reaction HCl* + O* → OH* + Cl* on Al/Cu-terminated η2-CuAl(001) (axes b < c < a) | optB88-vdW//rev-vdW-DF2 (remark: not checked against measurements) | reaction energy (each species adsorbed separately) -1.60 eV
chlorine-passivated Si0.5Ge0.5(100)-2×1 surface with a single Cl bonded to every dimer atom, etch step (*Ge)(*Si)GeCl2 → the surface without it + GeCl2(g) (GeCl2 leaving; once the site has reacted with 1 HCl), at the Ge that starts bonded to Cl at 2.17, Cl at 2.18, Si at 2.41 and Ge at 2.45 Å, whose 2.41 Å bond breaks, whose 2.45 Å bond breaks, 1.22 nm² cell | r2SCAN+rVV10 (remark: not checked against measurements; includes the strain of a crowded layer; one random arrangement of the alloy) | reaction energy (to the adsorbed products, before desorption) 1.31 eV
OH-terminated amorphous InGaZnO4 (6.9 OH nm⁻²), reaction O-H* + O-TaCl4* → (O)2TaCl3* + HCl (later ligand exchange; following O-H* + TaCl5 → O-TaCl4* + HCl; the grafted Ta is bonded to one O and one OH of the surface), simulation box cross-sectional area: 1.16 nm2 | RPBE//r2SCAN+rVV10 (remark: not checked against measurements; one patch of a glass that a learned potential made) | reaction energy (to the separated products) 0.16 eV | reaction energy (to the adsorbed products, before desorption) 0.43 eV | desorption energy of the gaseous product -0.27 eV
reaction Ni(CH2CHCH2)* → Ni* + CH2CHCH2* on Ni/Si-terminated NiSi(010) (axes b < a < c) | optB88-vdW//rev-vdW-DF2 (remark: this method puts whole depositions too far uphill) | reaction energy (each species adsorbed separately) 0.00 eV
cyclo[C(CH)CCCCH(O)](ads) → CHC(C)CH(O)CC(ads) on Ir(100) | optB88-vdW//rev-vdW-DF2 (remark: not checked against measurements) | reaction energy (each species adsorbed separately) -0.20 eV
dissociation of adsorbed CH3C into adsorbed CH2C and H on the Si/Ti-terminated Ti5Si3(0001) surface | RPBE//rev-vdW-DF2 (remark: not checked against measurements; the program warned about an electronic state; an adsorbed atom has sunk below the surface) | reaction energy (each species adsorbed separately) -0.24 eV
OH-terminated amorphous SiO2 (4.1 OH nm⁻²), reaction O-H* + O-GeMe3* → (O)2GeMe2* + CH4 (later ligand exchange; following O-H* + GeMe4 → O-GeMe3* + CH4; the grafted Ge is bonded to one O of the surface), simulation box cross-sectional area: 1.45 nm2 | HSE06-D3(BJ)//r2SCAN+rVV10 (remark: not checked against measurements; one patch of a glass that a learned potential made) | reaction energy (to the separated products) -0.12 eV | reaction energy (to the adsorbed products, before desorption) -0.25 eV | desorption energy of the gaseous product 0.13 eV
the reaction H2O* → OH* + H* on Ru(10-15) precovered with 0.6 cymene per nm², 1.69 nm² cell, cymene: p-cymene | rev-vdW-DF2 (remark: not checked against measurements; the search may have missed a lower arrangement of the layer) | reaction energy (each species adsorbed separately) -0.88 eV